1T-hafnium disulfide in P-3m1, #164, interstitial Co atom (Co_{i})
functional: DD-RSH-CAM
remark: this charge state isn't settled
distance from the Co atom to its nearest neighbour, S (charge +2): 2.52 Å
distance from the Co atom to its nearest neighbour, S (charge +1): 2.51 Å

gas-phase reaction Mo(iPr-amd)3 + NH3 → Mo(NH2)(iPr-amd)2 + HiPr-amd, iPr-amd: N,N'-diisopropylacetamidinato
functional: transition-state theory on ωB97M(2)//PBE0-D3(BJ)
remark: not checked against measurements; the saddle lies below the separated products; a ground state's spin is unsure; the barrier from the reactants' complex may be much higher
log10 of the rate per molecule in s⁻¹ under 100 Pa of the co-reactant (200 °C): -2.6
log10 of the rate per molecule in s⁻¹ under 100 Pa of the co-reactant (300 °C): -0.6
log10 of the rate per molecule in s⁻¹ under 100 Pa of the co-reactant (400 °C): -0.2

HZO in Pc, #7, complex formed by a Hf vacancy and W substituting for Hf (VHf–WHf), polar orthorhombic phase, Hf and Zr in alternate (001) planes, charge -3, spin 1/2, about C1 symmetry, nucleus: Zr with 7 O at 2.04 to 2.27 Å, 3.49 Å from the atom with the most spin
functional: PBEsol on HSE06 geometries
remark: not checked against measurements
quadrupole coupling eQVzz/h of ⁹¹Zr: 22.7 MHz

rock salt magnesium oxide, complex formed by Na substituting for Mg and Na substituting for Mg (NaMg–NaMg), charge -1, spin 1/2, about C2v symmetry, nucleus: Mg with 6 O at 2.09 to 2.11 Å, 3.43 Å from the atom with the most spin, mean of 2 alike
functional: hybrid DFT (HSE06)
remark: HSE06, which gave the structure, may spread the hole too far; the isotropic part lacks core polarization
isotropic ²⁵Mg hyperfine coupling a: 0.58 MHz
axial ²⁵Mg hyperfine coupling b (A∥ = a + 2b): -0.10 MHz

tetragonal HfO2 (P42/nmc) with cation sites 3.12% occupied by Mg and O sites 1.56% vacant for compensation and 3.12% vacant uncompensated, stress-free, one quasi-random Hf31MgO61 cell
functional: hybrid DFT (HSE06)
remark: not checked against measurements; the tetragonal cell is distorted, and is tetragonal only on average
shortest edge of the pseudocubic cell: 5.066 Å
middle edge of the pseudocubic cell: 5.076 Å
longest edge of the pseudocubic cell: 5.186 Å

polar Pca2_1 HfO2(001) slab between the (110) faces of two tungsten electrodes shorted together, 8 cation planes thick, bcc W strained to fit the film, abrupt single-domain model, polarization counted from cubic fluorite, with 1 O added for each outermost cation at its top interface, polarized away from the top interface, at the interface that the polarization points toward
functional: r2SCAN+rVV10
remark: not checked against measurements
distance from the film's outermost cations to the electrode's first plane: 2.56 Å
buckling of the electrode's first plane: 0.35 Å
Bader charge of the nearer half of the electrode: -0.10 e/nm²
mean Bader charge of the film's outermost O: -1.26 e
greatest height of the film's O beyond its outermost cations: 0.88 Å

wurtzite gallium nitride in P63mc, #186, complex formed by Zn substituting for Ga and Be substituting for Ga (ZnGa–BeGa), net spin 1 μB at charge +1 and 0 μB at charge 0
functional: DFT (r2SCAN)
remark: one charge is never the lowest (negative U); from an extrapolated curve; such values missed their lab check
relaxation energy (charge +1, from the geometry of charge 0): 0.85 eV
Huang Rhys factor (charge +1, from the geometry of charge 0): 16

h-BN-like Zn0.67Mg0.33O with 16.7% Ca substitution on the cation sublattice, layers constrained to be planar, stress-free, one quasi-random Zn24Mg16Ca8O48 cell
functional: HSE06 on r2SCAN+rVV10 geometries
remark: not checked against measurements
highest filled level relative to the wurtzite phase's (aligned at the anions): 0.39 eV
lowest empty level relative to the wurtzite phase's (aligned at the anions): 0.11 eV

nickel monosilicide in Pnma, #62, N-O pair (both atoms off-center substitutionals on Ni sites), MnP type structure, 96-site supercell, 2.67 Å apart, on lattice sites 3.85 Å apart, sharing 1 host neighbour, N beside 3 Si and 1 Ni, O beside 3 Si
functional: DFT (r2SCAN)
remark: not checked against measurements; may include binding to the vacancies beside the guests; the interaction reaches far, so further shells and periodic images may matter
binding energy (positive if they attract): 0.692 eV

alpha-alumina in R-3c, #167, interstitial W atom (W_{i}), charge +2, spin 1, about S6 symmetry, nucleus: O with 4 Al at 1.81 to 1.98 Å, 4.47 Å from the atom with the most spin, mean of 6 alike
functional: r2SCAN on HSE06 geometries
quadrupole coupling eQVzz/h of ¹⁷O: 2.09 MHz
net spin on the atom (in its Voronoi cell): 0.001 electrons

Al(CH3)Cl2* on Al/Co-terminated CoAl(110) precovered with 13.2 Al*/nm², 0.91 nm² cell
functional: optB88-vdW//rev-vdW-DF2
remark: the same calculation in rev-vdW-DF2 missed its lab check on clean surfaces; a bond is so stretched that an adsorbate may be little more than its pieces
adsorption energy (negative if bound): -2.15 eV

reaction HI* → H* + I* on Si-terminated tetragonal MoSi2(112) precovered with 6.5 I per nm², 1.24 nm² cell
functional: optB88-vdW//rev-vdW-DF2
remark: the same calculation in rev-vdW-DF2 missed its lab check on clean surfaces' barriers; the surface itself rearranges; the layer has a lower arrangement that the search missed
activation barrier from the adsorbed reactant: 0.40 eV

zinc blende indium phosphide, complex formed by Sn substituting for In and antisite P on the In sublattice (SnIn–PIn), in its lowest form at each charge
functional: DFT (r2SCAN)
remark: the pair may not be bound
lowest principal value of the elastic dipole (positive if it expands the crystal) (charge +3, Fermi level at the valence band top): -3.5 eV
middle principal value of the elastic dipole (positive if it expands the crystal) (charge +3, Fermi level at the valence band top): -3.3 eV
highest principal value of the elastic dipole (positive if it expands the crystal) (charge +3, Fermi level at the valence band top): -3.0 eV

amorphous In-Ga-Zn oxide (In:Ga:Zn = 2:3:1), O atom (bonded to 1 In and 2 Ga; 3.36 Å from the defect) at interstitial H (charge -1; as H on metal; nearest metals In at 1.7 Å, In at 3.0 Å, Ga at 3.1 Å, Ga at 3.3 Å and Ga at 3.6 Å)
functional: DFT (r2SCAN)
remark: not checked against measurements; a learned potential made the glass; usually not the lowest form at this charge; without the cell's charged background, about 0.2 eV higher per unit of positive charge; with the core hole its sign may differ
initial-state O 1s binding-energy shift (relative to its element's mean in the defect-free film): -0.22 eV
initial-state O 1s binding-energy shift (relative to the same atom without the defect): 0.04 eV

Mg on Ga's site near the interface of amorphous Al2O3 on amorphous InGa3Zn2O8, 0.3 Å into the amorphous InGa3Zn2O8 from interface 1, at a site bonded to 4 O
functional: HISS
remark: one site in one model; shallow levels aren't counted
stable charge with the Fermi level at the VBM of amorphous InGa3Zn2O8: 0.00 e
stable charge with the Fermi level at the CBM of amorphous InGa3Zn2O8: -1 e

atomic Cl on Mo3Si(110), Si termination, precovered by 14.8 Si per nm², 1.35 nm² cell
functional: rev-vdW-DF2
remark: the surface itself rearranges; the layer rearranges into a higher form than its reference, and a lower one may exist; the layer has a lower arrangement that the search missed
net Bader charge on the adsorbate: -0.74 e
work function change on adsorption: 0.17 eV
highest harmonic wavenumber of the adsorbate: 326 cm-1